Calculated properties

Calculations on Ce2Rh6H (space group Fm-3m, #225) with r2SCAN yield a theoretical bandgap of 0.0 eV.
Calculations on CsK3Ag2P2 (space group Pm) with HSE06 yield a theoretical smallest valence-to-conduction band separation at the same k-point of 1.74 eV and a theoretical band gap including spin-orbit coupling of 1.73 eV.
With r2SCAN, we obtain for TlHg2InF8 (space group P-1, #2) a heat of formation of -2.0 eV/atom.
Calculations on K2MoOCl5 (space group Pnma) with r²SCAN+U+rVV10 yield a conduction-band density-of-states effective mass of 15 mₑ, an effective DOS Nc (T = 300 K) of 1.5e+21 cm^-3, a gap to the next-higher conduction band in the same spin channel of 0.00 eV, a valence-band hole effective mass of 31 mₑ, a hole density-of-states effective mass of 15 mₑ and an effective valence band density of states (300 K) of 1.5e+21 cm^-3.